hydroxylated monoclinic HfO2(-111), with 2.3 terminal OH and 2.3 bridging OH per nm², surface Hf atom (bonded to 7 O; 1.8 Å below the adsorbate-free surface's top heavy atom) beside intact adsorbed TaCl5, coverage 0.76 per nm² by r²SCAN ΔSCF on r²SCAN+rVV10 geometries (remark: its lab check passed, but had no case like this; its calibration, in a metal, may not carry over; a bond of the surface opens; less sure for a transition metal in a compound) → core-level Hf 4f7/2 binding energy (from the vacuum level of the adsorbate-free surface, calibrated to one measured line) 21.51 eV
non-crystalline SiO₂ with 4.1 surface OH groups per square nanometer, reaction O-H* + Si(NCO)4 → O-Si(NCO)3* + HNCO, A = 1.45 nm², P = 10 Pa by transition-state theory on optB88-vdW//r²SCAN+rVV10 (remark: r2SCAN+rVV10 missed its lab check on sticking probabilities; one patch of a glass that a learned potential made; the adsorbed and transition states count from slightly different forms of the surface; the slab has a lower form) → log10 of the net rate per site in s⁻¹, ignoring competing reactions (150 °C) -5.1, log10 of the net rate per site in s⁻¹, ignoring competing reactions (250 °C) -4.8, log10 of the net rate per site in s⁻¹, ignoring competing reactions (350 °C) -4.7, log10 of the net rate per site in s⁻¹, ignoring competing reactions (450 °C) -4.5
ScNiGe [Pnma], crystal structure from r2SCAN, cell edges b, a, c in order of increasing length by r²SCAN with spin–orbit coupling → product ρλ of resistivity and mean free path (constant mean free path, along a) 20.1 ×10⁻¹⁶ Ω m², product ρλ of resistivity and mean free path (constant mean free path, along b) 10.4 ×10⁻¹⁶ Ω m², product ρλ of resistivity and mean free path (constant mean free path, along c) 30.8 ×10⁻¹⁶ Ω m², product ρλ of resistivity and mean free path (constant mean free path, from the conductivity's mean over directions) 16.8 ×10⁻¹⁶ Ω m²
bixbyite indium sesquioxide [Ia3̄], (N_O–Ge_In) defect complex, charge +1, spin 1/2, on the In site with 6 O at a mean 2.18 Å, about C1 symmetry, nucleus: O with 1 Ge at 1.98 Å and 3 In at 2.26 to 2.29 Å, 2.64 Å from the atom with the most spin by r²SCAN on HSE06 geometries (remark: this charge is never the stable one; in a test radical the isotropic part was over 25% off the all-electron value) → isotropic ¹⁷O hyperfine coupling a -20.1 MHz, axial ¹⁷O hyperfine coupling b (A∥ = a + 2b) -12.9 MHz
electron-impact dissociative attachment of CuCl(CO) gas forming Cu(CO) and Cl⁻ by ωB97M-V//ωB97X-D3(BJ) (remark: not checked against measurements) → thermochemical threshold energy at 0 K 1.48 eV
body-centered cubic molybdenum, (V_Mo–Ti_Mo) defect complex, most stable configuration on the diffusion path by RPBE (remark: a rival form or path lies close; the same calculation in PBEsol missed its lab check) → lowest principal value of the elastic dipole (positive if it expands the crystal) -8.9 eV, middle principal value of the elastic dipole (positive if it expands the crystal) -8.6 eV, highest principal value of the elastic dipole (positive if it expands the crystal) -8.5 eV
the gas-phase dissociative electron attachment e⁻ + IrHF2 → IrF2 + H⁻ by PBE0-D3(BJ)//ωB97X-D3(BJ) (remark: not checked against measurements) → thermochemical threshold energy at 0 K 2.14 eV
interstitial oxygen in amorphous indium gallium oxide (In:Ga = 1:2), site that forms a peroxide in charge state 0, with O–Ga bond lengths of 1.88 and 2.12 Å for one O and 2.00 and 2.01 Å for the other, E_F at the CBM, referenced to ½O₂ by HISS (remark: a learned potential made the glass; not checked against measurements, and a related check on crystals missed; one site in one model; includes a lasting rearrangement of the glass) → formation energy (charge -2) -2.82 eV
O vacancy in amorphous Ga–Zn–O with a cation ratio Ga:Zn of 1:1, N = 162 atoms, sample 1 by HISS (remark: a learned potential made the glass; not checked against measurements) → transition level below conduction band (+2/0, between each charge's most stable site) 0.28 eV
O vacancy near the interface of a-HfO₂ on ML WSe₂, 2.5 Å into the amorphous HfO2 from interface 1, total charge +1, reaction: H in the O vacancy → the vacancy + H on a nearby anion by HSE06+D3(BJ) + transition-state theory with a kT/h prefactor (remark: one path at one site in one model; not checked against measurements) → log10 of the zero-point-corrected forward rate per second (at 125 °C) -14.7, log10 of the zero-point-corrected forward rate per second (at 400 °C) -3.2
*SiHF₂ → *SiHF + *F on the Ni/Si-terminated NiSi(111) facet by RPBE//rev-vdW-DF2 (remark: the saddle has no imaginary mode on a rigid slab) → activation barrier from the adsorbed reactant 0.76 eV
hydroxylated (001) surface of anatase TiO₂ with 4.7 terminal OH groups per nm², C atom (in C6H18N3Ti; bonded to 3 H and N; one of 6 alike) of the adsorbed product of the step O-H* + Ti(NMe2)4 → O-Ti(NMe2)3* + HNMe2, surface coverage 0.78 nm⁻² by PBEsol ΔSCF on r²SCAN+rVV10 geometries (remark: its lab check passed, but had no case like this; the real surface's full reconstruction is left out; the product may have lower forms) → core-level C 1s binding energy (from the vacuum level of the adsorbate-free surface, calibrated to one measured line) 290.60 eV
reaction Ir(acac)3(g) + Al(CH3CH(CH2)CH3)3(g) → IrAl(s) + 9/2 CH2CCHCCH(g) + 3/2 CO2(g) + 3 CO(g) + 15 H2(g), acac: acetylacetonate by ωB97M-V with measured sublimation enthalpies and rev-vdW-DF2's formation energy of the solid (remark: this method missed its lab check) → reaction enthalpy at 298 K 23.56 eV
a-In–Ga–Zn–O with cation ratio In:Ga:Zn = 4:2:3, O atom (neighbours Ga at 1.82 Å (which has 4 O), Zn at 2.04 Å (3 O), In at 2.10 Å (5 O); 2.38 Å from the defect) at an O vacancy (charge +2; the missing O was bonded to 2 In, 1 Ga and 1 Zn; nearest metals Zn at 1.8 Å, Ga at 2.5 Å, In at 2.6 Å, In at 2.7 Å and Zn at 3.5 Å), 1 eV broadening, energies calibrated against the measured ZnO peak by LAK with a full core hole on r²SCAN geometries (remark: such values missed their lab check; a learned potential made the glass; the structure isn't a minimum in HSE06) → onset of the O K-edge absorption (where the cross-section reaches 0.25 Mb) 531.70 eV, centroid of the O K-edge absorption (over 528 to 548 eV) 538.27 eV, peak energy of the O K-edge absorption (1st of 4 peaks) 533.1 eV, peak energy of the O K-edge absorption (2nd of 4 peaks) 535.3 eV, peak energy of the O K-edge absorption (3rd of 4 peaks) 537.3 eV, peak energy of the O K-edge absorption (4th of 4 peaks) 540.8 eV
the reaction Al(CH3CH(CH2)CH3)(Cp)* → Al(Cp)* + CH3CH(CH2)CH3* on Al/Co-terminated CoAl(110) by harmonic transition-state theory on rev-vdW-DF2 (remark: this method missed its lab check on barriers; the program warned about an electronic state; a much lower path may exist) → log10 of the forward rate constant in s⁻¹ (200 °C) -2.6, log10 of the forward rate constant in s⁻¹ (300 °C) 0.3, log10 of the forward rate constant in s⁻¹ (400 °C) 2.4
gaseous B(GeH3)Cl2, name: dichloro(germyl)borane by ωB97M-V without VV10//ωB97X-D3(BJ) → dipole moment 0.35 D